Simulation summary

Q: What does RPBE//rev-vdW-DF2 give for the cleavage of adsorbed N2H4 into 2 surface-bound NH2 fragments on the (211) surface of iridium already carrying 1.6 acetylacetonate groups per square nanometer (1.82 nm² cell, acac: acetylacetonate) (remark: the layer has a lower arrangement that the search missed; the layer rearranges into a higher form than its reference, and a lower one may exist; the search may have missed a lower arrangement of the layer)?
A: The reverse activation barrier from the separately adsorbed products is 2.12 eV.

Q: What does rev-vdW-DF2 give for SiH4* dissociation to SiH3* and H* on the Mo(110) surface at a Cp precoverage of 2.3 nm⁻² (supercell area of 1.75 nm²) (remark: this method missed its lab check on clean surfaces' barriers)?
A: The reverse activation barrier from the separately adsorbed products is 0.45 eV and the energy of the transition state relative to the gas-phase reactant is -2.49 eV.

Task: estimate the RPBE//rev-vdW-DF2 result for the reaction SiH3Cl* → SiH2Cl* + H* on Si-terminated CoSi2(111) precovered with 0.7 iPr-dad per nm² (1.49 nm² cell, iPr-dad: 1,4-diisopropyl-1,4-diazabutadiene) (remark: the saddle is mainly another motion than the bond's breaking; DFT didn't follow the whole path).
Answer: reverse activation barrier from the separately adsorbed products 1.25 eV and energy of the transition state relative to the gas-phase reactant 0.53 eV

Q: What does optB88-vdW//rev-vdW-DF2 give for the Si2H6* → SiH3SiH2* + H* step on Si-terminated NbSi2(10-12) at a CH3 precoverage of 7.8 nm⁻² (supercell area of 1.53 nm²) (remark: the same calculation in rev-vdW-DF2 missed its lab check on clean surfaces' barriers; the surface itself rearranges; the layer rearranges into a higher form than its reference, and a lower one may exist; may include a further rebuilding of the surface; only an estimate, as no saddle converged)?
A: The reverse activation barrier from the separately adsorbed products is 0.88 eV.